DFT results

| formula | symmetry | method | formation enthalpy [eV/atom] |
|---|---|---|---|
| Ag4 Al3 Cd2 | R3m | r²SCAN | 0.0 |